First-principles data

According to DFT-r2SCAN, a neutral vacant ruthenium site in Nb3Ru (P4/mmm, no. 123) (Ru-rich limit, 32-atom supercell) has an energy of formation of 3.6 eV.
At the SevenNet-l3i5 (machine-learned potential) level, a neutral titanium antisite on the nickel site in Ge4Hf2Ni4Ti (Immm, no. 71) (relative to the pure elements, supercell of 33 atoms) shows an energy of formation of 0.7 eV.
At the DFT-PBEsol level, a neutral vacant arsenic site in AsBe2PSr (I4mm, no. 107) (relative to the pure elements, supercell of 25 atoms) shows an energy of formation of 2.6 eV.
At the WC level, a neutral vacant yttrium site (6-fold site) in O7VY3 (C2221, no. 20) (relative to the pure elements, supercell of 44 atoms) (remark: doubtful: it includes the strain energy of another functional's geometry) shows an energy of formation of 13.8 eV.
At the DFT (LDA) level, a neutral N vacancy in NbN (P-62m) (36-atom cell, N-rich) (remark: doubtful: it includes the strain energy of another functional's geometry) shows an energy of formation of 4.1 eV.
According to DFT-r2SCAN, a neutral vacant gallium site (site 3 of 8) in ordered GaP0.875As0.125 (Cm, no. 8) (relative to the pure elements, supercell of 32 atoms) has an energy of formation of 4.7 eV.
According to DFT-r2SCAN, a neutral vacant iridium site (site 4 of 4) in Ir9PtW2 (P4/mmm, no. 123) (relative to the pure elements, supercell of 48 atoms) has an energy of formation of 2.3 eV.
According to optPBE-vdW, the neutral boron interstitial in Cu4Pd (C2/m, no. 12) (Pd-rich limit, 30-atom supercell) (remark: doubtful: it includes the strain energy of another functional's geometry) has an energy of formation of 1.9 eV.
According to DFT-r2SCAN, a neutral Pt vacancy (site 1 of 3) in Pt3In (C2/m) (32-atom cell, In-rich) has an energy of formation of 0.2 eV.
At the r²SCAN+rVV10 level, a neutral W vacancy in NbWMoCo5 (Amm2) (32-atom cell, from the pure elements) (remark: doubtful) shows an energy of formation of 2.7 eV.
According to MS1, a neutral yttrium interstitial in CuSeY2 (P21/m, no. 11) (relative to the pure elements, supercell of 32 atoms) (remark: doubtful: it includes the strain energy of another functional's geometry) has an energy of formation of 4.0 eV.
At the DFT-PBEsol level, a neutral vacant indium site in BiInTi6 (Pm-3, no. 200) (relative to the pure elements, supercell of 32 atoms) shows an energy of formation of 3.9 eV.
According to DFT-PBEsol, a neutral vacant arsenic site (next to 2 Hf, 3 La and 1 Zn) in As3HfLaZn (P21/m, no. 11) (relative to the pure elements, supercell of 24 atoms) has an energy of formation of 2.3 eV.
According to DFT-HSE06, a neutral Sn vacancy (3-fold site) in KNaSn2Cl6 (R3) (30-atom cell, from the pure elements) has an energy of formation of 1.3 eV.
At the PET-MAD-S 1.6 (machine-learned potential) level, a neutral vacant titanium site (12-fold site) in BP2Ti6 (P-62m, no. 189) (relative to the pure elements, supercell of 27 atoms) shows an energy of formation of 3.1 eV.
At the DFT-PBEsol level, a neutral Au interstitial in La3Au3Zn8 (P-1) (28-atom cell, from the pure elements) shows an energy of formation of 0.8 eV.
At the r²SCAN+SOC level, a neutral Hf vacancy (site 1 of 2) in a sheet of Hf3PtS8 (36-atom cell, from the pure elements) (remark: doubtful: it includes the strain energy of another functional's geometry) shows an energy of formation of 8.0 eV.
According to DFT-r2SCAN, a neutral Ir vacancy (8-fold site) in Ir3InAl2 (P4/mmm) (24-atom cell, from the pure elements) has an energy of formation of 1.8 eV.
At the DFT-PBEsol level, a neutral indium interstitial in In3Te4Y (R-3m, no. 166) (relative to the pure elements, supercell of 32 atoms) (remark: doubtful) shows an energy of formation of 1.0 eV.
According to DFT-HSE06, a neutral O interstitial in LaSc2O4 (Fd-3m) (56-atom cell, from the pure elements) (remark: doubtful: it includes the strain energy of another functional's geometry) has an energy of formation of -8.1 eV.
According to DFT-PBEsol, a neutral silicon interstitial in CaPt4Si2 (P42/mnm, no. 136) (relative to the pure elements, supercell of 28 atoms) has an energy of formation of 1.9 eV.
At the DFT-r2SCAN level, a neutral arsenic interstitial in As3Ga6NP2 (C2, no. 5) (relative to the pure elements, supercell of 36 atoms) (remark: doubtful: it includes the strain energy of another functional's geometry) shows an energy of formation of 3.4 eV.
According to r²SCAN+D3(BJ), a neutral vacant indium site (next to 2 As and 2 P) in AsIn3PSb (P-4m2, no. 115) (relative to the pure elements, supercell of 24 atoms) (remark: doubtful: it includes the strain energy of another functional's geometry) has an energy of formation of 4.3 eV.
According to DFT-PBEsol, a neutral bismuth interstitial in AuBi5Ca8 (I-4, no. 82) (relative to the pure elements, supercell of 28 atoms) has an energy of formation of -0.4 eV.
At the DFT-r2SCAN level, a neutral vacant oxygen site in La3MgO (Pm-3m, no. 221) (relative to the pure elements, supercell of 40 atoms) shows an energy of formation of 7.2 eV.
According to SCAN+rVV10, a neutral vacant gold site in AuBaCu (P-6m2, no. 187) (relative to the pure elements, supercell of 24 atoms) (remark: doubtful: it includes the strain energy of another functional's geometry) has an energy of formation of 1.9 eV.
At the DFT-PBEsol level, a neutral vacant oxygen site in AtNaO6Ra2 (Fm-3m, no. 225) (relative to the pure elements, supercell of 30 atoms) (remark: doubtful: the cell isn't fully relaxed) shows an energy of formation of 1.8 eV.
At the DFT-r2SCAN level, a neutral vacant cerium site in CeGa6Ni (P4/mmm, no. 123) (relative to the pure elements, supercell of 32 atoms) (remark: doubtful: it includes the strain energy of another functional's geometry) shows an energy of formation of 3.2 eV.
At the DFT-PBEsol level, a neutral phosphorus antisite on the vanadium site in CrVO4-type O4PV (relative to the pure elements, supercell of 36 atoms) (remark: not the ground state) shows an energy of formation of 4.3 eV.
At the optB86b-vdW level, a neutral vacant gallium site (next to 3 N) in Al5Ga3N4P4 (Pm, no. 6) (relative to the pure elements, supercell of 32 atoms) (remark: doubtful: it includes the strain energy of another functional's geometry) shows an energy of formation of 3.5 eV.
At the r²SCAN+D3(BJ) level, a neutral zirconium interstitial in ordered Zr0.2Ti0.8S2 (P-3m1, no. 164) (relative to the pure elements, supercell of 45 atoms) (remark: doubtful: the cell, or its vacuum, may be too small for this result) shows an energy of formation of -3.2 eV.
At the DFT-HSE06 level, a neutral indium antisite on the gold site in AuInNi2 (P4/mmm, no. 123) (relative to the pure elements, supercell of 32 atoms) (remark: doubtful: it includes the strain energy of another functional's geometry) shows an energy of formation of -0.1 eV.